PBEsol on r2SCAN geometries gives the recoil ejection of H from the surface of GaAs(100)-(2×2), ending in As dimers with one H each (1.28 nm² slab at 0 K, outermost H launched along the outward normal, 1 bond to substrate As) (remark: not checked against measurements) a frozen-geometry removal energy E_rem of neutral H of 3.13 eV.
PBEsol on r2SCAN geometries gives the recoil ejection of SiH from the surface of HBr/Si(100) at a coverage of 0.8 HBr per nm² (starting from the clean p(2×2) buckled-dimer surface) (recoil group: whole SiH, direction: outward normal, Si-Si bonds to surface: 3, depth of group's Si below highest atom: 2.02 Å, cell: 1.18 nm², temperature: 0 K) (remark: the same calculation in r2SCAN missed its lab check on differences between elements' cohesive energies) an energy to remove a neutral SiH fragment to infinity without any relaxation of 6.63 eV.
r2SCAN+rVV10 on r2SCAN geometries predicts that the recoil ejection of Al from the surface of pristine Al(111) after an uptake of 14.5 O atoms nm⁻² (Al kicked along the outward surface normal, bonded to the surface by 9 Al-Al and 3 Al-O bonds, 0.72 Å beneath the topmost atom, 0.83 nm² supercell, T = 0 K) (remark: the same calculation in r2SCAN missed its lab check on differences between elements' cohesive energies) has a frozen-geometry removal energy E_rem of neutral Al of 8.24 eV.
PBEsol on r2SCAN geometries predicts that the recoil ejection of SiH from the surface of (0001)-oriented 4H-SiC surface bearing one H per top Si atom (kick 50° from the outward normal at a random open azimuth to the group SiH as a whole, which has 3 Si-C bonds to the surface and whose Si lies 1.49 Å below the highest atom, 0.98 nm² cell at 0 K) (remark: not checked against measurements) has an energy to remove a neutral SiH fragment to infinity without any relaxation of 10.71 eV.